Simulation summary

TPSS gives Au2HgSiSSe3 (space group Cm, No. 8) a hole conductivity effective mass (directional harmonic mean) of 0.487 m_0.
r2SCAN+rVV10 predicts that Zn6STe5 (space group C222) has a hole conductivity effective mass (directional harmonic mean) of 0.249 m_0.
GGA-PBEsol predicts that Li2ZnSnSeTe3 (space group Cm, No. 8) has a hole conductivity effective mass (directional harmonic mean) of 0.425 m_0, a Hill shear modulus of 12.05 GPa, an E_VRH of 32.03 GPa, a Poisson's ratio (Voigt–Reuss–Hill average) of 0.329 and an aggregate compressional wave velocity V_P of 3.143 km/s.
r2SCAN meta-GGA predicts that Be3Zn2Se5 (space group R3m, No. 160) has a hole conductivity effective mass (directional harmonic mean) of 0.432 m_0.
r2SCAN meta-GGA gives Lu2Zr2Se7 (space group Fd-3m) (remark: doubtful) a hole conductivity effective mass (directional harmonic mean) of 0.394 m_0.
HSE06 hybrid DFT gives AgScSnO4 (space group I-4, No. 82) (remark: doubtful) a hole conductivity effective mass (directional harmonic mean) of 4.109 m_0.
DFT-LDA gives Ag3ScCl6 (space group R-3, No. 148) (remark: doubtful) a hole conductivity effective mass (directional harmonic mean) of 0.925 m_0.
WC predicts that K6Au2Se3S (space group R3) (remark: doubtful) has a hole conductivity effective mass (directional harmonic mean) of 2.605 m_0.
r2SCAN meta-GGA predicts that RbKSe6At2 (space group R3, No. 146) has a hole conductivity effective mass (directional harmonic mean) of 4.371 m_0.
r2SCAN+D3(BJ)-ATM gives BaZnMgTe3 (space group Cmcm, No. 63) a hole conductivity effective mass (directional harmonic mean) of 0.376 m_0.
r2SCAN+D4 predicts that ordered Mg0.8Zn0.2Se (space group R3m, No. 160) has a hole conductivity effective mass (directional harmonic mean) of 0.531 m_0.
r2SCAN meta-GGA gives Cs3Au2Cl (space group Immm) a hole conductivity effective mass (directional harmonic mean) of 0.948 m_0.